Formula	Space group	Case	Method	Substitution energy E$_{sub}$ [eV]
As2 Mg1 Pd7 Sb2	C2/m	P$_{As}$, on 1 of 8 sublattice sites	r²SCAN	-0.26
Ag1 Mg1 Sr2	P4/mmm	Zn$_{Mg}$, on 1 of 8 sublattice sites	PET-OMat-S (machine-learned potential)	-0.22